First-principles data

Calculations on SiO2 (#139) with DFT-PBEsol yield a formation energy per atom of -2.75 eV/atom. As measured, SiO2 (phase not stated) has a formation enthalpy of -910.9 kJ/mol (298.15 K, solid). Calculations on ZnRhCrO4 (#95) with PBE+U yield a mean atomic volume of 11.1 Å³ per atom. With DFT-PBE, we obtain for tetragonal Ru2Si3 (remark: doubtful: it includes the strain energy of another functional's geometry) a formation energy per atom of -0.57 eV/atom. With DFT-r2SCAN, we obtain for a freestanding sheet of ZrSn3S8 a calculated bandgap energy of 1.08 eV. Calculations on CoNi3Ge2Si2 (#6) with SevenNet-l3i5 (machine-learned potential) yield a minimum optical phonon frequency ω_min at the Γ point (imaginary modes negative) of 121.1 cm-1. Calculations on W with DFT (LDA) (remark: doubtful) yield an electronic density of states near the Fermi level (within about 0.2 eV) of 0.480 states/eV per atom. With DFT-r2SCAN, we obtain for ScAsSe2Te2 (P-6m2) a calculated bandgap energy of 0.00 eV. With DFT-PBEsol, we obtain for CuCo2 (#164) a calculated bandgap energy of 0.00 eV. With DFT-PBE, we obtain for InAl7N8 (Pm) a mean atomic volume of 11.2 Å³ per atom. With DFT-PBEsol, we obtain for PbGeSi2O8 (P3m1) a calculated minimum direct energy gap of 1.375 eV. Calculations on Li3TaSe2Te2 (#216) with MACE-MPA-0 (machine-learned potential) yield a mean atomic volume of 33.6 Å³ per atom. With DFT-PBE, we obtain for CuGaAsCl (Cc) a length of lattice vector a of 8.509 Å, a unit cell dimension b of 7.900 Å, a unit cell dimension c of 7.042 Å, a ρ_calc of 4.164 g/cm³, a mean distance to the closest neighbouring atom of 2.344 Å and a conventional unit cell angle β of 124.8 deg. With PBEsol+D3, we obtain for ordered GaTe0.125Se0.875 (#156) (-0.8% equibiaxial strain in (0001)) a harmonic average of the effective mass of holes over crystal directions of 0.264 mₑ. With DFT-r2SCAN, we obtain for rocksalt TaC (#225) a formation energy per atom of -0.74 eV/atom. In experiments on it, the formation enthalpy is -35 kcal/mol (298 K). Calculations on TaNb5C3N3 (#8) with DFT-PBEsol yield a length of lattice vector a of 16.18 Å, a unit cell dimension b of 3.120 Å, a unit cell dimension c of 5.434 Å, a ρ_calc of 9.293 g/cm³, a mean distance to the closest neighbouring atom of 2.183 Å and a conventional unit cell angle β of 109.6 deg. Calculations on Ni2HgSn (#164) with PET-OMat-S (machine-learned potential) yield a formation energy per atom of -0.05 eV/atom.